{"formula": "rocksalt protactinium nitride", "case": "neutral interstitial C, Pa-rich environment, 32 atoms per supercell", "xc": "r2SCAN meta-GGA", "formation energy [eV]": 2.81}
{"formula": "ZrHf2N4 (zirconium hafnium nitride)", "sg": "No. 160", "case": "O-for-N substitution (site 3 of 4), 12.5% O substitution", "xc": "DFT (PBE)", "calculated widest gap near the Fermi level [eV]": 0.884, "calculated gap between filled and empty levels [eV]": 0.000}
{"formula": "Lu2AlGaB8 (lutetium aluminum gallium boride)", "sg": "No. 38", "case": "neutral B monovacancy (site 1 of 5), 24-site supercell, all Δμ = 0 relative to the elemental phases", "xc": "r2SCAN meta-GGA", "formation energy [eV]": 2.44}
{"formula": "ZrNb3C2N2", "sg": "P3m1", "case": "(11-20) surface, 7.7 Å film", "xc": "DFT (PBEsol)", "work function [eV]": 3.90}
{"formula": "TiGeSi", "sg": "No. 43", "case": "(010) slab, film thickness 8.5 Å", "xc": "DFT (PBE)", "work function [eV]": 3.60}
{"formula": "silver(III) oxide", "sg": "No. 43", "case": "neutral O monovacancy (2-fold site), Ag-rich environment, 30 atoms per supercell", "xc": "r²SCAN+D3(BJ)", "remark": "doubtful: it includes the strain energy of another functional's geometry", "formation energy [eV]": 0.54}
{"formula": "Sr2Hf2Pb2As (strontium hafnium lead arsenide)", "sg": "No. 9", "xc": "AM05", "density of states within about 0.4 eV of the Fermi level [states/eV per atom]": 0.636}
{"formula": "Cs4HfZrBr12", "sg": "R-3m", "xc": "PET-OMat-S+D3(BJ) (machine-learned potential)", "bulk modulus [GPa]": 14}
{"formula": "CuRu3 intermetallic", "sg": "No. 221", "case": "(111) slab, film thickness 4.3 Å", "xc": "DFT (PBEsol)", "net magnetic moment [μB/atom]": 0.26}
{"formula": "WMoS2O2", "sg": "No. 65", "xc": "PET-MAD-S 1.6 (machine-learned potential)", "remark": "doubtful: the cell and its end members may not have kept one structure", "energy of mixing from WMoO4 and WMoS4 in the Cmmm structure [meV/atom]": 170.7}
{"formula": "theta-Al2O3", "sg": "C2/m", "case": "(100) surface, 11.5 Å film", "xc": "HSEsol", "ionization energy [eV]": 8.28}
{"formula": "Mg4CdS5 (magnesium cadmium sulfide)", "sg": "No. 160", "xc": "MACE-MPA-0 (machine-learned potential)", "lowest optical phonon at the zone centre (negative if imaginary) [cm⁻¹]": 36.95}
{"formula": "Sb5As3", "sg": "No. 160", "xc": "DFT (PBE)", "volume [Å³/atom]": 28.5}
{"formula": "W4MoS10 (tungsten molybdenum sulfide)", "sg": "No. 8", "case": "2D sheet, 1 layer thick", "xc": "PBE+D3(BJ)", "formation energy [eV/atom]": -0.87}
{"formula": "Al3Ga2P4Sb", "sg": "No. 8", "xc": "DFT (PBE)", "mean distance from Ga to its 4 nearest neighbours [Å]": 2.438, "mean distance from Al to its 4 nearest neighbours [Å]": 2.454}
{"formula": "ReAg2Cl6 (rhenium silver chloride)", "sg": "No. 148", "case": "Cd-for-Ag substitution, 12.5% Cd substitution", "xc": "DFT-LDA", "remark": "doubtful: the moment doesn't fit the electron count, so bands are partly filled on this k-mesh", "net spin moment of the cell [μB]": 5.141, "largest spin moment on one atom [μB]": 1.820}